compound & symmetry & theory & K$_{0}$ [GPa] \\
\hline
orthorhombic Al$_{3}$PAs$_{2}$ & No. 44 & PET-MAD-S 1.6 (machine-learned potential) & 71 \\
monoclinic NiCo$_{5}$ & No. 10 & EAM (force field) & 178 \\
rhombohedral CdZn$_{4}$S$_{4}$Te & No. 160 & PBEsol & 66 \\
cubic PdSnSb & No. 216 & PBEsol & 93 \\
tetragonal CaRhAl$_{4}$Si$_{2}$ & No. 123 & PBEsol & 97 \\
monoclinic Pd$_{10}$ZnIn & No. 12 & PBEsol & 188 \\
ZnInAsSe & R3m & PBEsol & 58 \\
monoclinic K$_{2}$CaI$_{2}$Br$_{2}$ & No. 8 & SevenNet-l3i5+D3(BJ) (machine-learned potential) & 15 \\
orthorhombic In$_{4}$GaAsSb$_{4}$ & No. 44 & PET-OMat-S (machine-learned potential) & 39 \\
cubic Cu$_{3}$RhAl$_{4}$ & No. 229 & HISS & 151 \\
trigonal CaTlO$_{6}$I & No. 149 & SevenNet-0+D3(BJ) (machine-learned potential) & 89 \\
InPO2 & R-3m & HSE06 & 142 \\
Tl2Ag2SeTe & P-6m2 & MACE-MPA-0 (machine-learned potential) & 30 \\
monoclinic Zr$_{6}$Ga$_{2}$FeN$_{3}$ & No. 12 & MACE-MPA-0 (machine-learned potential) & 105 \\
tetragonal Ti$_{3}$VCN$_{3}$ & No. 99 & PET-MAD-S 1.6 (machine-learned potential) & 256 \\
rhombohedral KMg$_{4}$Sb$_{3}$ & No. 166 & PET-MAD-S 1.6+D3(BJ) (machine-learned potential) & 32 \\
orthorhombic Ba$_{2}$Sc$_{2}$Ag$_{2}$Te$_{5}$Se & No. 38 & PBEsol & 45 \\
NaLiZnSe2 & P3m1 & LDA & 40 \\
tetragonal Nb$_{8}$Pd & No. 139 & MACE-MPA-0 (machine-learned potential) & 178 \\
Cd2Hg3Te5 & R3m & Stillinger-Weber (force field) & 42 \\
Ni5Sn & Cmmm & PBEsol & 203 \\
tetragonal ordered Rb$_{2}$S$_{0.5}$Se$_{0.5}$ & No. 123 & HSE06 & 16 \\
triclinic NaAg$_{2}$BiBr$_{4}$Cl$_{2}$ & No. 1 & PET-OMat-S (machine-learned potential) & 13 \\
trigonal AlGa$_{3}$Se$_{4}$F$_{4}$ & No. 156 & HSE06+D3(BJ) & 34 \\